* amorphous InGaZnO4 of low density (5.24 g/cm³), Ga atom (neighbours O at 1.80, 1.86 and 1.88 Å; H at 1.64 Å; nearest metal Zn at 2.98 Å; 1.64 Å from the defect) at an O vacancy holding two H (charge +2; as one H on metal and a hydroxyl; the missing O was bonded to 2 Ga and 1 Zn; nearest metals Ga at 1.7 Å, Ga at 1.9 Å, In at 4.0 Å, Ga at 4.0 Å and Zn at 4.2 Å): r2SCAN ΔSCF (remark: not checked against measurements; a learned potential made the glass; without the cell's charged background, about 0.2 eV higher per unit of positive charge) core-level Ga 2p binding-energy shift (relative to its element's mean in the defect-free film) 0.14 eV
* amorphous Ga2O3, Ga atom (with a share of the trapped electrons; neighbours O at 1.90, 1.92 and 1.95 Å; nearest metal Ga at 2.51 Å; 1.22 Å from the defect) at an O vacancy (charge 0; the missing O was bonded to 3 Ga; nearest metals Ga at 1.2 Å, Ga at 1.9 Å, Ga at 2.5 Å, Ga at 3.3 Å and Ga at 3.4 Å): r2SCAN ΔSCF (remark: not checked against measurements; a learned potential made the glass; includes a lasting rearrangement of the glass) core-level Ga 2p binding-energy shift (relative to its element's mean in the defect-free film) -0.02 eV